Computed values

| Compound | Space group | Case | Functional | Remark | Result | lab value |
|---|---|---|---|---|---|---|
| zinc blende gallium bismuthide | - | (1 1 0) surface, 17.9 Å film | DFT (PBE) | - | work function 4.04 eV | - |
| lithium indium diselenide | Pna21 | (0 1 0) surface, 8.6 Å film | DFT (PBE) | - | electron affinity 4.16 eV | - |
| BiSSbTe2 | - | isolated sheet | r2SCAN+rVV10 | - | electron affinity 4.36 eV | - |
| ZrSnO4 | I41/a | - | rigid-ion Morse (force field) | doubtful: the cell and its end members may not have kept one structure | energy of mixing from SnO2 and ZrO2 in the P42/nmc structure 11.34 meV/atom | - |
| tetragonal BaNi2As2 | I4/mmm | - | DFT (PBEsol) | - | density of states within about 0.2 eV of the Fermi level 0.781 states/eV per atom | - |
| O4WZr | Pc | - | DFT (PBE) | - | density 8.338 g/cm³; mean distance to the nearest neighbour 2.056 Å; lattice constant a 5.085 Å; lattice constant b 5.066 Å; lattice constant c 5.367 Å; β of the conventional cell 102.4 ° | - |
| AsIn4Sb3 | P-43m | - | DFT (r2SCAN) | - | energy of mixing from InAs and InSb in the F-43m structure 17.28 meV/atom | - |
| AlCdCuMn | P4mm | - | WC | - | density of states within about 0.2 eV of the Fermi level 0.412 states/eV per atom; mean Fermi velocity 4.723 10⁵ m/s; spin polarisation near the Fermi level -8.36 %; largest spin moment on one atom 2.661 μB | - |
| NbMoB4 | Pmmm | neutral Nb-on-Mo antisite, 24-atom cell | DFT (PBEsol) | - | density of states within about 0.4 eV of the Fermi level 0.390 states/eV per atom | - |
| C2FeN2Te2 | C2/m | isolated sheet, 1 layer | DFT (LDA) | - | electron affinity 3.51 eV | - |
| Al2Ga3In3N8 | Cm | V_Ga^× (site 2 of 3), 32-atom cell | DFT (PBE) | - | mean outward shift of the defect site's first shell of neighbours 0.255 Å; largest shift of a host atom 0.288 Å | - |
| In3GaSb4 | R3m | - | optB88-vdW | - | density of states within about 0.4 eV of the Fermi level 0.075 states/eV per atom | - |
| MgZnSe2 | P63mc | (10-10) surface, 7.2 Å film | DFT (PBE) | - | mean distance to the nearest neighbour 2.457 Å; distance between the film's outermost nuclei 6.968 Å; shortest distance between two atoms 2.349 Å | - |
| zinc blende cadmium oxide | - | (1 1 0) surface, 10.8 Å film | DFT (PBEsol) | - | mean distance to the nearest neighbour 2.146 Å; distance between the film's outermost nuclei 9.019 Å; shortest distance between two atoms 2.076 Å | - |
| AlCoCu | F-43m | (1 1 0) surface, 5.8 Å film | DFT (PBEsol) | - | mean distance to the nearest neighbour 2.327 Å; distance between the film's outermost nuclei 4.545 Å; shortest distance between two atoms 2.233 Å | - |
| HfSe4Zr | P21/m | isolated sheet, 1 layer | HSE03 | - | computed band gap 0.92 eV | - |
| Hf3N4O6Ti3 | Amm2 | P_O (next to 1 Hf and 2 Ti), 1 in 18 | DFT (LDA) | doubtful | computed widest gap near the Fermi level 0.454 eV | - |
| rutile SnO2 | P42/mnm | neutral O vacancy, 24-atom cell | DFT (LDA) | - | computed widest gap near the Fermi level 0.855 eV; computed gap between filled and empty levels 0.855 eV | undoped SnO2 (rutile, P42/mnm): band gap 3.5 eV |
| B20 MnSi | P213 | - | DFT (PBEsol) | - | density of states within about 0.2 eV of the Fermi level 0.656 states/eV per atom; spin polarisation near the Fermi level -46.71 %; largest spin moment on one atom 1.016 μB | ordered moment 0.4 μB (cubic B20, for Mn, helimagnetic ordered state) |
| W3MoGeSi7 | Pm | - | DFT (PBEsol) | - | density of states within about 0.4 eV of the Fermi level 0.141 states/eV per atom | - |
| chromium trioxide | Ama2 | P_O (site 3 of 3), under -1.2% of biaxial strain in the (001) plane, 16.7% P | LDA+U | - | net spin moment of the cell 5 μB; largest spin moment on one atom 2.795 μB | - |
| Mo3NbTaTi | Cmm2 | (0 1 0) surface, 4.5 Å film | DFT (LDA) | - | surface energy 2.74 J/m2 | - |
| D024 Ni3Ti | - | (0001) surface, 6.2 Å film | DFT (PBE) | - | mean distance to the nearest neighbour 2.502 Å; distance between the film's outermost nuclei 4.096 Å; shortest distance between two atoms 2.492 Å | - |
| Cd2S2SeZn | P3m1 | (11-20) surface, 6.2 Å film | DFT (PBE) | - | ionization energy 5.84 eV | - |
| GeN8Si5 | I-4 | V_Si^× (site 2 of 2), 28-atom cell, from the pure elements | DFT (LDA) | doubtful: it includes the strain energy of another functional's geometry | defect formation energy 10.80 eV | - |
| cupric oxide | P42/mmc | (1 0 1) surface, 10.1 Å film | DFT (PBE) | - | work function 5.49 eV | CuO (C2/c): work function 5.34 eV (photoemission) |
| 2H graphite (carbon) | - | O_C (site 1 of 2), 1 in 36 | rVV10 | - | substitution energy 2.88 eV | - |
| B2ScTa | Pmn21 | (1 0 0) surface, 6.3 Å film | DFT (PBEsol) | - | surface energy 2.94 J/m2 | - |
| Cl4PdPt | - | isolated sheet | DFT (PBEsol) | - | lattice constant a 6.241 Å; lattice constant b 8.399 Å; mean distance to the nearest neighbour 2.287 Å; height between the outermost atoms 4.982 Å; mean distance from Cl to its 2 nearest neighbours 2.292 Å | - |
| B3 aluminum phosphide | - | - | revPBE+D3 | - | computed band gap 1.65 eV | band gap 2.45 eV (zincblende, 298 K, indirect) |
| BAlN2 | P3m1 | (11-20) surface, 7.1 Å film | PBE+D3(BJ) | - | computed smallest direct gap 2.462 eV | - |
| AlAsGaP | Pmm2 | Se_P, 12.5% Se | DFT (PBEsol) | - | computed widest gap near the Fermi level 1.096 eV; computed gap between filled and empty levels 0.000 eV | - |